Computed values

Within r²SCAN, YTiSi₂O₇ (C2) is found to have a highest spin moment of any atom of 0.773 μB. Within CHGNet 0.3.0 (machine-learned potential), Hf13Re2Te10 (P1) (close pair) (remark: doubtful: it includes the strain energy of another functional's geometry) is found to have a pair binding energy (negative = bound) of 0.834 eV. Within HSE12s, Y₃InN₂ (yttrium indium nitride) (P6₃/mmc) is found to have an average DOS within approximately ±0.4 eV of the Fermi level of 0.292 states/eV per atom. The (110) face of ordered Ge₀.₇₅Si₀.₂₅ (P2₁/m) (10.1 Å film, hydrogen-capped) was studied in sX-LDA, where its electron affinity equals 3.45 eV. A neutral Te-on-Y antisite (TeY) in La₃Y₂ScTe₆ (lanthanum yttrium scandium telluride) (C2/m) (36-atom cell, from the pure elements) was studied in SevenNet-0 (machine-learned potential), where its energy of formation equals 0.93 eV. RhIr2Te6 (C2/m) was studied in PBEsol, where its E_f equals -0.34 eV atom⁻¹. Within TASK, a slab model of the (010) surface of Cd₂HgTe₃ (cadmium mercury telluride) (about 14 Å thick ({110} on the underlying cubic axes)) is found to have an ionisation energy of 5.23 eV. Within LDA, YCuSi (yttrium copper silicide) (P6₃/mmc) is found to have an average DOS within approximately ±0.4 eV of the Fermi level of 0.474 states/eV per atom. The (001) face of ordered Ta₀.₂₅Nb₀.₇₅O₂ (Immm) (7.0 Å film) was studied in PBEsol, where its average DOS within approximately ±0.2 eV of the Fermi level equals 0.575 states/eV per atom. Within BLYP, the (110) surface of La2AuGe (P4/mmm) (7.7 Å film) (remark: doubtful: it includes the strain energy of another functional's geometry) is found to have a specific surface energy of 0.55 J/m^2. Neutral Ne at an interstitial site (Neᵢ) in Cd₄Hg₂S₅Se (P3m1) (36-atom cell) was studied in HSE06, where its calculated largest eigenvalue gap in the neighborhood of the Fermi level equals 0.867 eV and its calculated gap between the highest occupied and lowest unoccupied levels equals 0.867 eV. Within PBEsol, FrScSe₂ (francium scandium selenide) (P6₃/mmc) is found to have an electron effective mass m* of 0.51 m₀. ordered In₀.₆Ga₀.₄P₀.₂Sb₀.₈ (R3m) was studied in MACE-MPA-0 (machine-learned potential), where its atomic volume equals 31.8 A^3/atom. Cl replacing O (ClO) (site 4 of 5) in NaNb₃O₈ (sodium niobium oxide) (Pmmn) (1 in 32) was studied in PBEsol, where its energy of substitution equals 4.00 eV. Within HSE06, the (010) face of MgLa₂Pt₂Al₃ intermetallic (Cm) (10.8 Å film) (remark: doubtful: it includes the strain energy of another functional's geometry) is found to have a specific surface energy of 1.34 J/m^2. Within vdW-DF3-opt2, the (100) face of ordered Cd₀.₆Hg₀.₄Se₀.₂Te₀.₈ (Imm2) (6.8 Å film) (remark: doubtful: it includes the strain energy of another functional's geometry) is found to have a specific surface energy of 0.32 J/m^2. Within LDA, a neutral missing La atom (VLa) (site 2 of 2) in La₂YSc intermetallic (Cm) (36-atom cell, from the pure elements) (remark: doubtful: it includes the strain energy of another functional's geometry) is found to have an energy of formation of 1.66 eV. A neutral Mn vacancy in CrMnRuSb (F-43m) (32-atom cell, from the pure elements) was studied in PBEsol (remark: doubtful), where its energy of formation equals 0.90 eV. A neutral Sr vacancy (14-fold site) in Sr5InGa5 (P-6m2) (33-atom cell) was studied in r²SCAN, where its average DOS within approximately ±0.4 eV of the Fermi level equals 0.561 states/eV per atom. The (101̄0) face of ScHfP₂ (scandium hafnium phosphide) (R3̄m) (6.4 Å film) was studied in HSE06 (remark: doubtful: it includes the strain energy of another functional's geometry), where its specific surface energy equals 2.16 J/m^2. A two-dimensional (2D) nanosheet of ZnRe₂O₈ (zinc rhenium oxide) (P3̄m1) (2 layers) was studied in HSE03, where its calculated VBM–CBM gap equals 5.13 eV. Within PBEsol, MnPd₆Al intermetallic (P4/mmm) is found to have an average DOS within approximately ±0.4 eV of the Fermi level of 0.806 states/eV per atom, a spin polarisation of the electronic states near the Fermi level of 9.70 % and a highest spin moment of any atom of 3.795 μB. Within HSE06+D3(BJ), a neutral Se vacancy (site 5 of 7) in InGa7TeSe7 (P1) (32-atom cell) is found to have a calculated largest eigenvalue gap in the neighborhood of the Fermi level of 0.706 eV and a calculated gap between the highest occupied and lowest unoccupied levels of 0.706 eV. The (100) face of AgInGeO₄ (I4̄) (5.4 Å film) was studied in LDA (remark: doubtful: it includes the strain energy of another functional's geometry), where its specific surface energy equals 0.90 J/m^2. Within r²SCAN, Pb replacing Fe (PbFe) (4-fold site) in cubic Fe₃O₄ (16.7% Pb) is found to have an average DOS within approximately ±0.4 eV of the Fermi level of 0.538 states/eV per atom, a spin polarisation of the electronic states near the Fermi level of -76.98 %, a net spin magnetic moment per cell of 22.8 μB and a highest spin moment of any atom of 3.917 μB. Within rMS-RPBEl, the (101) face of Zr₂BiO₂ (zirconium bismuth oxide) (I4/mmm) (10.6 Å film) (remark: doubtful: it includes the strain energy of another functional's geometry) is found to have a specific surface energy of 1.11 J/m^2. Within PBEsol, a neutral Nb vacancy in NbV4In (F-43m) (24-atom cell) is found to have an average DOS within approximately ±0.4 eV of the Fermi level of 1.162 states/eV per atom. The (100) surface of CaRhSi (P4/nmm) (6.1 Å film) was studied in LDA, where its work function φ equals 3.71 eV. Se replacing Si (SeSi) in chalcopyrite-type ZnSiP₂ (1 in 8) was studied in HSE06, where its calculated largest eigenvalue gap in the neighborhood of the Fermi level equals 0.615 eV and its calculated gap between the highest occupied and lowest unoccupied levels equals 0.615 eV. In the lab, undoped ZnSiP2 (chalcopyrite, I-42d) shows a band gap of 2.1 eV. N substituting for O (site 1 of 4) in MgSn2ZnO4 (Pm) (1 in 16) was studied in rVV10, where its net spin magnetic moment per cell equals 1 μB and its highest spin moment of any atom equals 0.301 μB. A neutral Ba vacancy (4-fold site) in Ba3PtO4 (I4/mmm) (32-atom cell) was studied in r²SCAN, where its net spin magnetic moment per cell equals 2 μB and its highest spin moment of any atom equals 0.357 μB. Within PBEsol, the (100) face of PdCrO₄ (palladium chromium oxide) (Cmmm) (9.4 Å film) is found to have an average DOS within approximately ±0.2 eV of the Fermi level of 0.448 states/eV per atom, a spin polarisation of the electronic states near the Fermi level of 46.72 % and a highest spin moment of any atom of 1.502 μB.